DFT results

Q: What does r2SCAN+U give for kutnohorite CaMnC₂O₆?
A: The phonon cutoff frequency is 1555 cm⁻¹, the ω_LO,max at Γ is 1554 cm⁻¹, the centroid of the phonon DOS is 546 cm⁻¹, the Debye characteristic temperature from the first moment of the phonon spectrum is 1047 K, the width of the widest forbidden frequency range between phonon bands is 314 cm⁻¹ and the zero-point energy correction is 101.5 meV atom⁻¹.

Task: estimate the r2SCAN+U result for CoKO₂ in P4/nmm.
Answer: calculated band gap E_g 1.9 eV

Task: estimate the r2SCAN+U result for orthorhombic MnDyO₃.
Answer: pressure coefficient of the highest-frequency mode 4.3 cm-1/GPa, Grüneisen constant of the highest-frequency vibration 1.21, lowest mode Grüneisen constant from 50 cm-1 upwards 0.45 and bulk modulus B 175 GPa
As measured, it has a bulk modulus of 192 GPa (orthorhombic, synchrotron XRD).

Q: What does r2SCAN give for HgMgS₂ in I-42d?
A: The Kurtz–Perry effective second-harmonic generation coefficient d_KP is 17.4 pm/V, the largest nonlinear optical coefficient d with fundamental and second harmonic polarised in the same direction is 23.8 pm/V and the Miller coefficient is 0.191 pm/V.